First-principles data

When a neutral missing Ba atom (site 1 of 2) in Ba₂SrCaO₄ (space group P2/m, No. 10) (calculated in a cell of 32 atoms) is calculated with r²SCAN+D4, the total spin moment per cell is 2 μ_B and the maximum site-projected spin moment is 0.445 μ_B.
When Sc2IrO6 (space group P42/mnm) is calculated with MACE-MPA-0 (machine-learned potential), the C44 is 58.03 GPa and the Poisson's ratio from the Hill-averaged bulk and shear moduli is 0.346.